Calculated properties

Within r²SCAN+rVV10, BaBiO(BO3) [Pnma] is found to have a modulus of rigidity of 33 GPa and an elastic modulus (E) of 84 GPa.

WAs14O24 [P1] was studied in r²SCANh, where its calculated smallest direct band-gap energy E_g,dir equals 4.67 eV, its calculated energy gap including spin-orbit interaction equals 4.61 eV, its ρ equals 4.01 g cm⁻³ and its decomposition energy ΔE_d (compound minus competing phases) equals 96 meV/atom.

Li3PS4 [I-42m] was studied in Boltzmann equation in r²SCAN, where its fraction of the phonon thermal conductivity carried by interband tunneling at 300 K (r2SCAN BTE) equals 3.59 %, its anisotropy factor κ_lat(max)/κ_lat(min) at T = 300 K from the BTE with the r2SCAN meta-GGA equals 1.09, its lattice contribution to the thermal conductivity along the least conducting axis at 300 K, calculated by solving the BTE with the r²SCAN functional equals 5.50 W/(m·K), its ⟨Γ/ω⟩ (phonon BTE, r2SCAN, 300 K) equals 2.00 % and its r²SCAN-calculated mean κ_ph at 300 K equals 5.8 W/(m·K).

Within r2SCAN, the (211) surface of HfMnCo4 [F-43m] is found to have an E_surf of 2.58 J m-2.